DFT results

* low-density amorphous structure of InGaZnO4 at 5.24 grams per cubic centimetre, Ga atom (bonded to 4 O; 2.91 Å from the defect) at an O vacancy holding one H (charge -1; as H on metal; the missing O was bonded to 2 Ga and 1 Zn; nearest metals Zn at 1.5 Å, Ga at 1.7 Å, Ga at 2.1 Å, In at 3.3 Å and In at 3.8 Å): LAK on r²SCAN geometries (remark: such values missed their lab check; a learned potential made the glass; metals trap two of the electrons, and in HSE06 such forms are almost never as stable as charge +1) quadrupole interaction constant C_Q of the ⁷¹Ga nucleus -17.3 MHz
* initially bare Al(110), after adsorbing 4.4 H per nm², 0.90 nm² cell: r²SCAN+rVV10 (remark: a rebuilt layer, which a real surface needn't reach; from a provisional projection) mean H-Al ICOHP for added H bonded to 2 Al -3.14 eV, ICOBI_avg (H–Al) for added H with 2 H–Al bonds 0.41